compound & symmetry & method & remark & formation energy referenced to the I4/mmm phases of Rb$_{2}$In$_{3}$ and Rb$_{2}$Al$_{3}$ [meV atom⁻¹] \\
\hline
Rb4Al5In & Imm2 & MACE-MPA-0 (machine-learned potential) & doubtful: the cell and its end members may not have kept one structure & 19.48 \\